First-principles data

compound  space group  case  method  computed bandgap energy [eV]
CoRbF6  R-3m, No. 166  fixed RbIrF6 cell  HSEsol  2.77